Calculated properties

K₂O (potassium oxide) in P4₂/mnm / N12 / lowest optical phonon at the zone centre (negative if imaginary) 16.13 cm⁻¹